Computed values

1. gas-phase ion-pair formation e⁻ + SiMe3(CF3) → SiMe2(CF3)⁺ + CH3⁻ + e⁻: CCSD(T)//ωB97X-D3(BJ) (remark: not checked against measurements) thermochemical threshold at 0 K 11.27 eV
2. molybdenite (moly disulfide) [P63/mmc, no. 194], (Cl_{S}–P_{S}) defect complex, 2H polytype, at the measured lattice, charge 0, atom: Cl with 3 Mo at 2.46 Å, part of the defect: DFT (r2SCAN) net Bader charge on Cl in the ground state -0.51 e
3. sapphire (aluminum(III) oxide), (Ga_{Al}–O_{i}) defect complex, charge +1, spin 1/2, about C1 symmetry, nucleus: O with 4 Al at 1.85 to 2.05 Å, 2.26 Å from the atom with the most spin: PBEsol on HSE06 geometries ¹⁷O A_iso -20.6 MHz, electron–nuclear dipolar coupling constant T for ¹⁷O (A∥ = A_iso + 2T) -23.1 MHz, nuclear quadrupole coupling constant of ¹⁷O 1.18 MHz, Voronoi spin population of the atom 0.140 electrons
4. Ir/Ni(111) (single adatom, 1.5% biaxial compression): RPBE (remark: not checked against measurements) hopping barrier along the easiest diffusion direction 0.034 eV
5. AlN(0001), with three F for every four top Al atoms, C atom (bonded to N and Al of the surface) of reacted CF2 (split into C (on Al and N) and 2 × F (on Al)), coverage 1.00 per nm²: r2SCAN ΔSCF on r2SCAN+rVV10 geometries (remark: its lab check passed, but had no case like this; the slab has an unscreened polarization field; the slab's own field lowers the top's lines by roughly 0.55 eV against the substrate's; other products may be lower; less sure, as electrons probably drifted into a level that the hole pulls down) C 1s binding energy (referenced to the vacuum level of the adsorbate-free surface, calibrated to one measured line) 292.86 eV
6. amorphous In-Ga oxide (In:Ga = 1:5), In atom (bonded to 6 O; 3.79 Å from the defect) at an O vacancy holding two H (charge 0; as two H on metals; the missing O was bonded to 1 In and 2 Ga; nearest metals Ga at 1.6 Å, Ga at 2.1 Å, In at 2.4 Å, Ga at 3.2 Å and Ga at 3.6 Å): DFT (r2SCAN) (remark: such values missed their lab check, which had only other elements; a learned potential made the glass) ¹¹⁵In nuclear quadrupole coupling constant (C_Q) -209 MHz, asymmetry parameter of the nuclear quadrupole interaction 0.81
7. antipolar orthorhombic (Pbca) ZrO2 doped with 6.25 cat.% La, charge-compensated by oxygen vacancies on 1.56% of the O sites, clamped to the polar phase's (001) plane at -1% biaxial strain, in its own lowest orientation, one quasi-random Zr30La2O63 cell: HSE06 on r2SCAN+rVV10 geometries (remark: not checked against measurements) energy relative to the polar orthorhombic Pca2_1 film -5.7 meV per formula unit
8. otherwise hydrogen-terminated Si(110) surface, band of the antisymmetric B-H stretch of BH2 bonded to Ge (one mode per cell) at the reacting site after the step BH3(g) → BH2* + H* (at two bonded surface atoms (bare Ge and bare Ge)), 1.3 nm² cell: rev-vdW-DF2 (remark: the product may have lower forms) harmonic vibrational wavenumber ν̃ 2622 cm⁻¹